First-principles data

Task: estimate the HSE06 result for LiMg2ReN4 (space group Pmn21).
Answer: computed electronic band gap 3.96 eV

Task: estimate the HSE06 result for Ca2ThPuN4 (space group P2/m, No. 10).
Answer: computed electronic band gap 1.72 eV

Task: estimate the HSE06 result for LaCrSnO6 (space group P-31c).
Answer: computed electronic band gap 2.05 eV

Task: estimate the HSE06 result for PtAu2Sn2Sb2 (space group C2/m, No. 12).
Answer: computed electronic band gap 0.00 eV

Q: What does r2SCAN+rVV10 give for Cs2TlPaBr8 (space group P2/m, No. 10)?
A: The computed electronic band gap is 0.77 eV.

Task: estimate the HSE06 result for NbSeSCl2 (space group P-1, No. 2).
Answer: computed electronic band gap 2.27 eV

Task: estimate the HSE06 result for C5H9N2O8Sm (space group C222_1, No. 20) (remark: 4f levels left out).
Answer: computed electronic band gap 6.39 eV

Q: What does r2SCAN give for Zr3FeCo8 (space group R3m, No. 160)?
A: The computed electronic band gap is 0.00 eV.

Q: What does HSE06 give for Na3Cr3SiS8 (space group R-3m)?
A: The computed electronic band gap is 2.22 eV.

Task: estimate the HSE06 result for AuTi2S4 (space group Fd-3m, No. 227).
Answer: computed electronic band gap 0.00 eV

Q: What does HSE06 give for Ta2CTe2 (space group P-3m1, No. 164)?
A: The computed electronic band gap is 0.00 eV.

Task: estimate the HSE06 result for Cs2TmLuS4 (space group P-3m1, No. 164) (remark: 4f levels left out).
Answer: computed electronic band gap 3.05 eV

Q: What does r2SCAN give for Ti2MnAl3 (space group P6_3/mmc, No. 194)?
A: The computed electronic band gap is 0.00 eV.

Q: What does HSE06 give for NaTi2Cl6 (space group C2/m, No. 12)?
A: The computed electronic band gap is 1.02 eV.

Task: estimate the r2SCAN+rVV10 result for NH4HS2O7 (space group P21/c).
Answer: computed electronic band gap 6.26 eV

Q: What does r2SCAN give for ScCoZn2 (space group Cmcm, No. 63)?
A: The computed electronic band gap is 0.00 eV.

Task: estimate the HSE06 result for Fe5O(PO4)3 (space group P2_1/m, No. 11).
Answer: computed electronic band gap 1.67 eV

Task: estimate the HSE06 result for KCuCl2F (space group I4/mcm, No. 140).
Answer: computed electronic band gap 3.25 eV

Task: estimate the r2SCAN+rVV10 result for Rb6I3BrCl2 (space group C2/m, No. 12).
Answer: computed electronic band gap 4.31 eV

Task: estimate the HSE06 result for Ni4InSb (space group Cmcm, No. 63).
Answer: computed electronic band gap 0.00 eV

Task: estimate the HSE06 result for GaMo3Te3 (space group P6_3/m, No. 176).
Answer: computed electronic band gap 0.00 eV

Task: estimate the HSE06 result for TlBa2ReO6 (space group R-3).
Answer: computed electronic band gap 2.29 eV

Q: What does HSE06 give for KMgMnCl6 (space group C2/c, No. 15)?
A: The computed electronic band gap is 1.78 eV.

Task: estimate the r2SCAN result for SrZn2Sn2 (space group I4/mmm, No. 139).
Answer: computed electronic band gap 0.00 eV

Q: What does r2SCAN give for Ca2Ir2GaSn3 (space group Cm, No. 8)?
A: The computed electronic band gap is 0.00 eV.

Q: What does HSE06 give for CsK2CaBr5 (space group Immm, No. 71)?
A: The computed electronic band gap is 5.21 eV.

Q: What does HSE06 give for Hg3Nb2(SO4)F10 (space group Fdd2, No. 43)?
A: The computed electronic band gap is 3.27 eV.

Task: estimate the r2SCAN+rVV10 result for RbCuSbCl5 (space group C2/c).
Answer: computed electronic band gap 1.27 eV

Task: estimate the HSE06 result for K2NaIrO4 (space group I-4, No. 82).
Answer: computed electronic band gap 1.41 eV

Task: estimate the r2SCAN+rVV10 result for KCaErCl6 (space group P-31c, No. 163) (remark: 4f levels left out).
Answer: computed electronic band gap 6.01 eV

Task: estimate the r2SCAN result for Pt2CrAl (space group I4/mmm, No. 139).
Answer: computed electronic band gap 0.00 eV

Task: estimate the HSE06 result for TiP2O7 (space group P21/c).
Answer: computed electronic band gap 4.43 eV